Calculated properties

SnRbAs in P6_3mc by derived from G0W0@r2SCAN (with r2SCAN's spin-orbit coupling added) => calculated mismatch between 1.7 eV and the gap by G0W0 with spin-orbit coupling 0.58 eV
BiSBr in P3m1 by derived from G0W0@r2SCAN (with r2SCAN's spin-orbit coupling added) => calculated mismatch between 1.7 eV and the gap by G0W0 with spin-orbit coupling 0.02 eV